Computed values

Formula, Case, Method, Remark, Core-level Hf 4f7/2 binding-energy shift (relative to the substrate's own line) [eV], Initial-state part of the Hf 4f7/2 shift (relative to the substrate's own line) [eV], Final-state (screening) part of the Hf 4f7/2 shift (relative to the substrate's own line) [eV]
aminated (001)-oriented monoclinic HfO2 with surface densities of 3.8 nm⁻² for bridging NH2 and 3.8 nm⁻² for bridging OH, "surface Hf atom (bonded to 5 O and N, and to O of the adsorbate; 1.1 Å below the adsorbate-free surface's top heavy atom) beside intact adsorbed hexafluoroacetylacetone (enol), coverage = 0.95/nm2", r2SCAN ΔSCF on r2SCAN+rVV10 geometries, "its lab check passed, but had no case like this; the surface is metastable, as it has a lower form; at best metastable, as a reacted form is lower; a bond of the surface opens; less sure for a transition metal in a compound", -0.11, -0.24, 0.13